Q: What does HSE06 + spin-orbit coupling give for holes in InAl4Sb5 (Imm2)?
A: The highest power factor over relaxation time (300 K) is 5.5 ×10¹⁰ W/(m K² s), the highest power factor over relaxation time (600 K) is 15 ×10¹⁰ W/(m K² s) and the highest power factor over relaxation time (900 K) is 25 ×10¹⁰ W/(m K² s).

Q: What does HSE06 + spin-orbit coupling give for p-type carriers in CuAlZrS<sub>4</sub> (Imma)?
A: The highest power factor over relaxation time (300 K) is 15 ×10¹⁰ W/(m K² s), the highest power factor over relaxation time (600 K) is 36 ×10¹⁰ W/(m K² s) and the highest power factor over relaxation time (900 K) is 58 ×10¹⁰ W/(m K² s).

Q: What does r²SCAN + spin-orbit coupling give for p-type carriers in BaCa<sub>2</sub>As<sub>2</sub> (P-3m1)?
A: The highest power factor over relaxation time (300 K) is 20 ×10¹⁰ W/(m K² s), the highest power factor over relaxation time (600 K) is 27 ×10¹⁰ W/(m K² s) and the highest power factor over relaxation time (900 K) is 28 ×10¹⁰ W/(m K² s).

Task: estimate the HSE06 + spin-orbit coupling result for electron transport in R-Nb<sub>2</sub>O<sub>5</sub> (C2/m).
Answer: highest power factor over relaxation time (300 K) 4.3 ×10¹⁰ W/(m K² s), highest power factor over relaxation time (600 K) 15 ×10¹⁰ W/(m K² s) and highest power factor over relaxation time (900 K) 28 ×10¹⁰ W/(m K² s)

Q: What does HSE06 + spin-orbit coupling give for electrons in Ba3Ga2HfO8 (P-3m1)?
A: The highest power factor over relaxation time (300 K) is 2.6 ×10¹⁰ W/(m K² s), the highest power factor over relaxation time (600 K) is 7.2 ×10¹⁰ W/(m K² s) and the highest power factor over relaxation time (900 K) is 12 ×10¹⁰ W/(m K² s).

Q: What does HSE06 + spin-orbit coupling give for electron transport in Sr<sub>2</sub>ScInS<sub>5</sub> (Cmc2<sub>1</sub>)?
A: The highest power factor over relaxation time (300 K) is 4.7 ×10¹⁰ W/(m K² s), the highest power factor over relaxation time (600 K) is 14 ×10¹⁰ W/(m K² s) and the highest power factor over relaxation time (900 K) is 23 ×10¹⁰ W/(m K² s).

Task: estimate the r²SCAN + spin-orbit coupling result for electron transport in cubic CsSnCl<sub>3</sub> (remark: The undoped crystal's own electrons and holes change the coefficient by 10 μV/K or more up to 10¹⁸ per cm³ at 900 K, and the second set's often at heavier doping and lower temperature too. Those values hang on the gap, and on giving electrons and holes the same relaxation time. r2SCAN usually makes a gap too narrow. HSE06 gives these bands a gap of 0.81 eV).
Answer: highest power factor over relaxation time (300 K) 3.8 ×10¹⁰ W/(m K² s), highest power factor over relaxation time (600 K) 17 ×10¹⁰ W/(m K² s) and highest power factor over relaxation time (900 K) 38 ×10¹⁰ W/(m K² s)

Q: What does r²SCAN + spin-orbit coupling give for p-type carriers in La<sub>2</sub>AgCuO<sub>2</sub>S<sub>2</sub> (P-4m2)?
A: The highest power factor over relaxation time (300 K) is 10 ×10¹⁰ W/(m K² s), the highest power factor over relaxation time (600 K) is 21 ×10¹⁰ W/(m K² s) and the highest power factor over relaxation time (900 K) is 29 ×10¹⁰ W/(m K² s).